Calculated properties

According to HISS, BaTeS₃(001) [Pnma] (16.5-Å-thick slab) has an electron affinity of 2.49 eV.
At the HSE06 level, a (11-20)-cut slab of CrMgRbBr₆ (roughly 10 angstroms thick) shows an electron affinity of 5.02 eV.
At the HSE06 level, Cd₂Mg₂KAs₃(11-20) [R-3m] (6.6-Å-thick slab) shows an electron affinity of 3.54 eV.
According to r2SCAN, a two-dimensional (2D) nanosheet of Pt₃SnS₂Se₆ (remark: doubtful) has an electron affinity of 4.72 eV.
At the LDA level, a (100) film of Y2Ge3N4O3 (about 8 Å thick (on the ordered crystal's own axes), with As for the outermost N) shows an electron affinity of 5.12 eV.
According to PBEsol, the (100) surface of NaIO3 [Pnma] (9.6 Å film) has an electron affinity of 3.46 eV.
According to WC, ScKSe₂(11-20) [P-3m1] (13.7-Å-thick slab) has an electron affinity of 2.97 eV.
According to HISS, alpha-cristobalite SiO₂(101) (8.2-Å-thick slab) has an electron affinity of 2.30 eV. As measured, SiO2 (amorphous) has an electron affinity of 0.9 eV (300 K, approximate).
According to HSE06, RhLiKF₆(11-20) [P312] (10.5-Å-thick slab) has an electron affinity of 6.88 eV.
At the HSE06 level, a sheet of HfSnSSe3 shows an electron affinity of 5.28 eV.
At the TM level, the (110) surface of GaAlNAs [P2221] (7.1 Å film) shows an electron affinity of 4.20 eV.
At the MGGAC level, a two-dimensional (2D) nanosheet of ZrS₂Br₂ [P-1] (2 ML) shows an electron affinity of 4.76 eV.
According to optB88-vdW, a two-dimensional (2D) nanosheet of ZrHfS₂Se₂ [C2/m] (1L) has an electron affinity of 5.36 eV.
At the HSE06 level, the (010) surface of Pb4SnSe2Te3 [Cm] (8.9 Å film) shows an electron affinity of 3.56 eV.
According to HSE06, a sheet of Mg2MnCl6 has an electron affinity of 2.91 eV.
At the rSCAN level, Li₂S(010) [Pnma] (9.4-Å-thick slab) shows an electron affinity of 1.73 eV.
At the r2SCAN level, Li₄SeO₅(001) [C2/c] (15.5-Å-thick slab) shows an electron affinity of 2.31 eV.
At the HSE06+D3(BJ) level, a sheet of AgSCO3F3 [R-3] (1 layer) shows an electron affinity of 3.35 eV.
At the HISS+SOC level, VPbO₃Cl(001) [Pnma] (10.7-Å-thick slab) shows an electron affinity of 5.04 eV.
At the rVV10 level, a two-dimensional (2D) nanosheet of Mo₅Se₈Te₂ [Cm] (1L) shows an electron affinity of 4.00 eV.
At the PBEsol+D3(BJ) level, AgKSe(100) [P4/nmm] (13.3-Å-thick slab) shows an electron affinity of 2.80 eV.
According to PBEsol, In₂SrBa₂As₄(010) [C2/m] (8.7-Å-thick slab) has an electron affinity of 3.12 eV.
According to r2SCAN, α-Li₂O(311) (9.7-Å-thick slab) has an electron affinity of 1.25 eV.
According to HSE06, K2PtCl6-type TiK₂Cl₆(111) (22.5-Å-thick slab) has an electron affinity of 4.13 eV.